Calculated properties

OH-terminated amorphous HfO2 (6.7 OH nm⁻²), Si3H8 adsorbed, 1.19 nm² cell, gas at 10 Pa
functional: transition-state theory on r²SCAN+rVV10
remark: not checked against measurements; one patch of a glass that a learned potential made
log10 θeq of the intact molecule at 250 °C, neglecting reactions: -6.3